m-ZrO2, Be replacing Zr by r²SCAN → N_unpaired (q = +2) 0.0, N_unpaired (q = +1) 1, N_unpaired (q = 0) 0.0, N_unpaired (q = -2) 0.0